r2SCAN+U run on AcCoRhO6 [No. 149] finished: distance between the nearest cobalt and oxygen atoms = 1.88 angstrom, distance between the nearest rhodium and oxygen atoms = 1.93 angstrom, distance between the nearest actinium and oxygen atoms = 2.50 angstrom
r²SCAN run on Ce5P4S [Immm] finished: distance between the nearest cerium and phosphorus atoms = 2.92 angstrom, distance between the nearest cerium and sulfur atoms = 2.96 angstrom
r2SCAN+rVV10 run on C6HCl4NO2 [No. 2] finished: distance between the nearest carbon and hydrogen atoms = 1.08 angstrom, distance between the nearest oxygen and nitrogen atoms = 1.22 angstrom, closest C–C contact distance = 1.39 angstrom, distance between the nearest carbon and chlorine atoms = 1.71 angstrom
r²SCAN run on Zr2Pd2In [P4/mbm] finished: closest Pd–Pd contact distance = 2.74 angstrom, distance between the nearest zirconium and palladium atoms = 2.74 angstrom, distance between the nearest palladium and indium atoms = 2.96 angstrom
r2SCAN+rVV10 run on Cs3YBi2 [No. 72] finished: distance between the nearest yttrium and bismuth atoms = 3.10 angstrom, distance between the nearest cesium and bismuth atoms = 3.85 angstrom
r2SCAN+rVV10 run on KTl2VS4 [Pmn21] finished: distance between the nearest vanadium and sulfur atoms = 2.13 angstrom, distance between the nearest thallium and sulfur atoms = 2.78 angstrom, distance between the nearest potassium and sulfur atoms = 3.03 angstrom
r²SCAN run on V5WRu4 [No. 123] finished: distance between the nearest vanadium and ruthenium atoms = 2.59 angstrom, distance between the nearest vanadium and tungsten atoms = 2.61 angstrom
r2SCAN+rVV10 run on C24H26N4Ni2O16 [No. 2] finished: distance between the nearest nickel and oxygen atoms = 1.98 angstrom
r²SCAN run on TlGaSb2O8 [Cmmm] finished: distance between the nearest gallium and oxygen atoms = 1.94 angstrom, distance between the nearest antimony and oxygen atoms = 1.96 angstrom, distance between the nearest thallium and oxygen atoms = 2.17 angstrom
r²SCAN run on CaIrSiN [No. 129] finished: distance between the nearest silicon and nitrogen atoms = 1.67 angstrom, distance between the nearest calcium and nitrogen atoms = 2.31 angstrom, distance between the nearest iridium and silicon atoms = 2.36 angstrom
r2SCAN+U+rVV10 run on K2CeCuCl8 [No. 2] finished: distance between the nearest copper and chlorine atoms = 2.21 angstrom, distance between the nearest cerium and chlorine atoms = 2.59 angstrom, distance between the nearest potassium and chlorine atoms = 3.05 angstrom
r²SCAN run on LiTlPbO4 [No. 74] finished: distance between the nearest lithium and oxygen atoms = 2.09 angstrom, distance between the nearest lead and oxygen atoms = 2.18 angstrom, distance between the nearest thallium and oxygen atoms = 2.27 angstrom